When a Fe(i) center in ordered Ga0.125Al0.875N (Cm, No. 8) (alloy with an ordered atomic arrangement) is calculated with r²SCAN, the distance from the Fe atom to its nearest neighbour, N (charge +3) is 2.00 Å, the distance from the Fe atom to its nearest neighbour, N (charge +2) is 2.09 Å, the distance from the Fe atom to its nearest neighbour, N (charge +1) is 2.06 Å, the distance from the Fe atom to its nearest neighbour, N (charge 0) is 1.98 Å and the distance from the Fe atom to its nearest neighbour, N (charge -1) is 1.87 Å.
We ran r2SCAN+rVV10 on a Fe(i) center in hexagonal BN (remark: this charge state isn't settled) and found that its distance from the Fe atom to its nearest neighbour, N (charge +2) is 2.23 Å and its distance from the Fe atom to its nearest neighbour, B (charge -1) is 2.01 Å.
When a Fe(Al) center in ordered In0.125Al0.875N (Cm, No. 8) (ordered compound, not a random alloy, Wyckoff site 2a, 4 × N at d_avg = 1.91 Å) is calculated with r²SCAN, the distance from the Fe atom to its nearest neighbour, N (charge +2) is 1.84 Å, the displacement of the Fe atom from the lattice site (charge +2) is 0.02 Å, the distance from the Fe atom to its nearest neighbour, N (charge +1) is 1.89 Å, the displacement of the Fe atom from the lattice site (charge +1) is 0.02 Å, the distance from the Fe atom to its nearest neighbour, N (charge 0) is 1.96 Å and the displacement of the Fe atom from the lattice site (charge 0) is 0.01 Å.
We ran r²SCAN on a Fe(Al) center in ordered Sc0.125Al0.875N (Cm, No. 8) (ordered compound, not a random alloy, Wyckoff site 2a, 4 × N at d_avg = 1.91 Å) and found that its distance from the Fe atom to its nearest neighbour, N (charge 0) is 1.94 Å, its displacement of the Fe atom from the lattice site (charge 0) is 0.02 Å, its distance from the Fe atom to its nearest neighbour, N (charge -1) is 2.01 Å, its displacement of the Fe atom from the lattice site (charge -1) is 0.05 Å, its distance from the Fe atom to its nearest neighbour, N (charge -2) is 2.00 Å and its displacement of the Fe atom from the lattice site (charge -2) is 0.33 Å.
We ran HSE06 on a Fe(Ta) center in orthorhombic Ta3N5 (at the 4c position, 6 × N at ⟨d⟩ = 2.08 Å) (remark: this charge state isn't settled) and found that its distance from the Fe atom to its nearest neighbour, N (charge -3) is 2.05 Å and its displacement of the Fe atom from the lattice site (charge -3) is 0.07 Å.
We ran DD-RSH-CAM on a Fe(i) center in wurtzite AlN and found that its distance from the Fe atom to its nearest neighbour, N (charge +3) is 1.95 Å, its distance from the Fe atom to its nearest neighbour, N (charge +2) is 2.02 Å, its distance from the Fe atom to its nearest neighbour, N (charge +1) is 2.08 Å and its distance from the Fe atom to its nearest neighbour, N (charge 0) is 2.08 Å.
When Fe on Al's site in YAl3N4 (Cm) (an ordered alloy, on the 2a site with 4 N neighbours at a mean 1.96 Å) is calculated with r²SCAN, the distance from the Fe atom to its nearest neighbour, N (charge +3) is 1.75 Å, the displacement of the Fe atom from the lattice site (charge +3) is 0.12 Å, the distance from the Fe atom to its nearest neighbour, N (charge +2) is 1.82 Å, the displacement of the Fe atom from the lattice site (charge +2) is 0.11 Å, the distance from the Fe atom to its nearest neighbour, N (charge +1) is 1.87 Å and the displacement of the Fe atom from the lattice site (charge +1) is 0.04 Å.
When a Fe(Si) center in α-Si3N4 (P31c, No. 159) (at the 6c position, 4 × N at ⟨d⟩ = 1.74 Å) is calculated with r²SCAN, the distance from the Fe atom to its nearest neighbour, N (charge -2) is 1.93 Å and the displacement of the Fe atom from the lattice site (charge -2) is 0.08 Å.